Task: estimate the Boltzmann equation in the hybrid HSE06 result for Rh2WO6 (space group P-31m, trigonal) (temperature: 300).
Answer: direction-averaged lattice thermal conductivity κ_lat at room temperature from the HSE06 phonon BTE 32.97 W m⁻¹ K⁻¹, κ_L along the lowest-κ direction at room temperature (HSE06, BTE) 29.21 W m⁻¹ K⁻¹, max-to-min anisotropy ratio of the phonon thermal conductivity at room temperature from HSE06 BTE calculations 1.19, mean frequency-normalised phonon linewidth at room temperature from HSE06 Boltzmann transport 0.90 % and κ_C/(κ_P + κ_C) at room temperature (phonon BTE, HSE06) 1.00 %

Q: What does Boltzmann equation in the hybrid HSE06 give for YCo3O6 (space group C2/m, monoclinic) (temperature: 300)?
A: The direction-averaged lattice thermal conductivity κ_lat at room temperature from the HSE06 phonon BTE is 34.91 W m⁻¹ K⁻¹, the HSE06 lattice thermal conductivity along the least conductive direction at room temperature is 16.59 W m⁻¹ K⁻¹, the κ_L,max/κ_L,min (HSE06, 300 K) is 3, the mean relative phonon linewidth at room temperature (HSE06) is 0.5 % and the κ_C/(κ_P + κ_C) at room temperature (phonon BTE, HSE06) is 0.70 %.